{"compound": "H⁻ production by DEA to gas-phase PH₂(CF₃) with PH(CF₃) as the neutral fragment", "method": "ωB97M-V//ωB97X-D3(BJ)", "remark": "not checked against measurements", "thermochemical onset at 0 K [eV]": 2.76}
{"compound": "H out-diffusion at the Ni/Si-terminated NiSi(111) surface", "system": "axes b < a < c, the most weakly bound atom of an adsorbed layer of 10.4 H atoms/nm² (8 per cell), with the others left on the surface, from its most stable site up to 2.15 Å deep to that on the surface", "method": "r2SCAN+rVV10 on rescaled rev-vdW-DF2 geometries", "remark": "not checked against measurements", "overall electronic energy barrier (w/o ZPVE) [eV]": 0.10}
{"compound": "gas-phase dissociative ionization e⁻ + Ti(NHMe)(OMe)3 → Ti(OMe)3 + NHMe⁺ (rearranged) + 2 e⁻", "method": "ωB97M-V//ωB97X-D3(BJ)", "remark": "not checked against measurements", "thermochemical onset at 0 K [eV]": 8.97}
{"compound": "NiSi₂", "space_group": "Fm3̄m", "system": "randomly located nitrogen interstitial defects (N_i), c = 2.9/100 per lattice site", "method": "GGA-PBEsol", "rms displacement u_rms of atoms from their lattice sites [Å]": 0.16, "largest principal strain against the perfect crystal at equal volume (in any cell, uncertain by up to 2 points) [%]": 1.2, "average CN (interstitial–Si)": 2.1, "average CN (interstitial–Ni)": 1}